First-principles data

According to PBEsol, Al1 As1 In1 Sb1 [Pmm2] (+1.2% uniaxial strain along [001]) has an energy relative to the unstrained structure of 0.622 meV/atom and a stress along the uniaxial loading direction (positive for tension) of 0.602 GPa. According to PBE+D3(BJ), 1T-HfS2 [P-3m1] has a Hill-averaged shear modulus G_H of 28.33 GPa, a VRH-averaged elastic modulus E of 68.47 GPa, an elastic constant C11 of 144.2 GPa, an elastic constant C12 of 26.03 GPa and an elastic constant C13 of 8.00 GPa.